Calculated properties

Rb3OI [P63/mmc]; DFT-LDA (remark: doubtful: it includes the strain energy of another functional's geometry); ΔEf -1.43 eV/atom